Zn4MgS5 (P3m1) by r2SCAN+rVV10 → ΔEf -1.1 eV per atom
Cd3Mg2Se5 (I-4m2) by r2SCAN meta-GGA → r2SCAN Boltzmann-transport lattice thermal conductivity κl along the best-conducting direction at 300 K 6.02 W m⁻¹ K⁻¹
Zn2LaPN4 (I-42m), temperature: 300 by PET-OMat, anharmonic (SCPH), on a structure that the potential relaxed and DFT didn't → minimum static SCPH frequency in the supercell at 300 K with a machine-learning interatomic potential 66 1/cm, static-limit frequency of the lowest-lying mode that doubles the unit cell, from SCPH at 300 K with a machine-learned force field 72 1/cm, anharmonicity measure σ including zero-point motion at 300 K from SCPH with a machine-learned potential 0.20, SCPH phonon free energy at 300 K using a machine learning interatomic potential 43.4 meV per atom, dynamical stabilization temperature (SCPH, machine-learned potential) 0.0 K, degree of anharmonicity σ at 300 K from SCPH with a machine-learning interatomic potential, neglecting zero-point vibrations 0.18
InScO3 (R-3) by TASK → theoretical direct–fundamental bandgap difference (TASK) 0.19 eV
AlIn3P4 (P-43m) by ensemble Monte Carlo (on r2SCAN's valleys corrected by HSE06) → relative decrease in electron velocity between the peak-velocity field and twice that field at 600 K 26 %, maximum of the electron velocity–field curve at 600 K 1.057 10⁷ cm/s, field required for 90% of maximum electron velocity at 600 K 18 kV/cm, electron mobility parallel to the electric field at 600 K (Monte Carlo) 690 cm²/(V s), field Ep at the maximum of the 600 K electron velocity-field curve 27 kV/cm, average energy per electron at 600 K in an electric field of 100 kV/cm 0.520 eV
Mn2FeB2 (P4/mbm), (201) surface by r2SCAN meta-GGA → work function 4.6 eV
CeLi2As2 (P-3m1) by Boltzmann equation in r2SCAN → fraction of the phonon thermal conductivity carried by interband tunneling at 300 K (r2SCAN BTE) 0.48 %, anisotropy factor κ_lat(max)/κ_lat(min) at T = 300 K from the BTE with the r2SCAN meta-GGA 1.97, lowest directional κL at 300 K (r2SCAN, phonon BTE) 7.04 W m⁻¹ K⁻¹, average frequency-normalised phonon broadening at 300 K at the r2SCAN level 0.9 %, average κL (r2SCAN, 300 K) 11.59 W m⁻¹ K⁻¹
Cu2In2TeS3 (C2) by r2SCAN meta-GGA → ΔEf -0.5 eV per atom
VZn2O4 (Imma) by r2SCAN meta-GGA → bulk modulus B0 182 GPa
Mg3Li2Si2 (P42mc), gap: own, wavelength: 589, thickness: 500 by r2SCAN with independent particles and r2SCANh's gap, where absorption reaches 1 per μm (remark: by direct transitions alone, 0.85 eV above the indirect gap) → threshold energy hν for an absorption coefficient of 1 per micron 1.38 eV
Ir2Co13 (P-1) by r2SCAN meta-GGA → site magnetic moment (max.) 2.02 Bohr magnetons, volume magnetization μ0M 1.78 T, spin polarization ratio at the Fermi energy (absolute value) 60 %, energy of the lowest non-ferromagnetic order relative to the ferromagnetic state 55 meV per magnetic atom
CdMg2Te3 (Cc) by HSE06 hybrid DFT → HSE06 BTE lattice thermal conductivity κL in the best-conducting direction at 300 K 5.79 W m⁻¹ K⁻¹
Cs3BAsP (Cc), (010) slab by r2SCAN meta-GGA → surface formation energy 0.2 J/m²
Cd4OS3 (P-43m), (331) slab by r2SCAN meta-GGA (remark: may be polar) → surface formation energy 0.6 J/m²
HfMoGe (Pnma) by r2SCAN meta-GGA → lowest mode Grüneisen parameter among Γ-point phonons above 50 cm⁻¹ 1.32, −∂ln ω/∂ln V of the highest-frequency phonon at Γ 1.68, dω/dP of the highest-frequency Γ-point mode 2.77 cm⁻¹ per GPa, ω_max(Γ) without LO-TO splitting 309 1/cm, pressure coefficient of the highest-frequency Raman mode 2.77 cm⁻¹ per GPa, bulk modulus under hydrostatic pressure 187 GPa
orthorhombic copper monosulfide by r2SCAN meta-GGA → ΔEf -0.3 eV per atom; vs experimental value: CuS (hexagonal, P63/mmc): formation enthalpy = -53 kJ/mol